Simulation summary

formula	space group	method	result
Cu4ZrS4	I-42m	r2SCAN	static dielectric constant 10
OsCsF6	R-3m, no. 166	HSE06	volume 20 Å³/atom